Simulation summary

## B-Nb2O5 in C2/c, vanadium (V, which isn't a vacancy) on Nb's site
DFT (r2SCAN) results
Bader charge of the V atom (defect charge 0): 2.36 e
Bader charge of the V atom (defect charge -1): 2.20 e
Bader charge of the V atom (defect charge -2): 2.04 e
Bader charge of the V atom (defect charge -3): 1.90 e

## stibnite antimony(III) sulfide in Pnma, substitutional vanadium impurity at the antimony site, Wyckoff 4c, CN = 5 (S), d_avg = 2.70 Å
r2SCAN+rVV10 results
Bader charge of the V atom (defect charge +2): 1.63 e
Bader charge of the V atom (defect charge +1): 1.57 e
Bader charge of the V atom (defect charge 0): 1.51 e
Bader charge of the V atom (defect charge -1): 1.31 e
Bader charge of the V atom (defect charge -3): 1.32 e
Bader charge of the V atom (defect charge -4): 1.50 e

## ZrSiO4 (zirconium orthosilicate) in I41/amd, substitutional vanadium impurity at the zirconium site
DFT (r2SCAN) results
Bader charge of the V atom (defect charge +1): 2.39 e
Bader charge of the V atom (defect charge 0): 2.27 e
Bader charge of the V atom (defect charge -1): 2.03 e
Bader charge of the V atom (defect charge -2): 1.60 e

## alpha-gallia, substitutional vanadium impurity at the gallium site
DFT (r2SCAN) results
Bader charge of the V atom (defect charge +2): 2.37 e
Bader charge of the V atom (defect charge +1): 2.20 e
Bader charge of the V atom (defect charge 0): 1.94 e